Computed values

Ca2 Ge1 N4 Si1 in I-4, No. 82 by HSE06 → calculated smallest direct gap 5.05 eV, ρ 3.92 g cm⁻³